- amorphous InGaZnO4 of low density (5.53 g/cm³), Zn atom (with a share of the trapped electrons; neighbours O at 1.95, 2.23 and 2.27 Å; nearest metal Ga at 2.40 Å; 1.78 Å from the defect) at an O vacancy with one H 2.7 Å away (charge -1; as H on metal; the missing O was bonded to 1 Ga and 2 Zn; the metals nearest to the vacant site are Ga at 1.4 Å, Zn at 1.8 Å, Ga at 2.9 Å, Zn at 3.4 Å and Ga at 3.7 Å): DFT-r2SCAN (remark: a learned potential made the glass; metals trap two of the electrons, and in HSE06 such forms are almost never as stable as charge +1) gain ΔN_s in sphere-integrated s-state occupation, referenced to the same atom in the defect-free system 0.10
- amorphous oxide with a metal composition of In:Ga:Zn = 2:3:1, In atom (with a share of the trapped electrons; neighbours O at 2.16, 2.16, 2.26 and 2.54 Å; nearest metal Ga at 2.67 Å; 1.78 Å from the defect) at an O vacancy holding one H (charge -1; as H on metal; the missing O was bonded to 1 In and 2 Ga; nearest metals In at 1.8 Å, Ga at 1.8 Å, Ga at 2.4 Å, Zn at 2.8 Å and In at 2.9 Å): DFT-r2SCAN (remark: a learned potential made the glass; metals trap two of the electrons, and in HSE06 such forms are almost never as stable as charge +1) gain ΔN_s in sphere-integrated s-state occupation, referenced to the same atom in the defect-free system 0.15